Simulation summary

Hf substituting for In, with H added, near the a-HfO2/a-In2O3 interface (3.0 angstroms inside the In2O3 (amorphous) from interface 1) was studied in r2SCAN meta-GGA (remark: one site in one model; includes a wider rearrangement of the stack; not checked against measurements), where its H dissociation energy to interstitial H 4.9 Å into a-In2O3, EF at the VBM of a-In2O3 equals -0.31 eV.